First-principles data

Calculations on the band of the torsion of OH bonded to Si (one mode per cell) at the reacting site after the step O-H* + SiMe3(NMe2) → O-SiMe3* + HNMe2 on α-quartz SiO2(0001) with a geminal silanol density of 9.7 nm⁻² (1.4 nm² per periodic cell) with GGA-PBEsol (remark: not checked against measurements; the product may have lower forms; less sure, as it couples to atoms that were held; rough, from few k-points) yield an infrared intensity (per cell, summed over both in-plane directions) of 43 km/mol.